Compound & Case & Functional & Remark & Quadrupole coupling C_Q of ⁶⁷Zn [MHz] \\
\hline
amorphous InGaZnO4 & Zn atom (bonded to 4 O; 3.61 Å from the defect) at an O vacancy holding one H (charge -1; as H on metal; the missing O was bonded to 2 Ga and 1 Zn; nearest metals Ga at 1.6 Å, Zn at 1.6 Å, Ga at 1.9 Å, Zn at 3.6 Å and Ga at 3.8 Å) & HSE06 on r²SCAN geometries & such values missed their lab check; a learned potential made the glass; metals trap two of the electrons, and in HSE06 such forms are almost never as stable as charge +1; includes a lasting rearrangement of the glass & 17.6 \\